{"formula": "GeCl4 adsorbed on bare W(110)", "case": "coverage 0.88 per nm², reacted: split into GeCl (on W) and 3 × Cl (on W), 3 Ge-Cl bonds opened", "xc": "r2SCAN+rVV10", "shortest bond from adsorbate Ge to surface W [Å]": 2.48, "shortest bond from adsorbate Cl to surface W [Å]": 2.44}